SrNi2As2 (No. 139), +1.5% biaxial strain in the (100) plane / HSE12s / volume per atom 18 Å^3/atom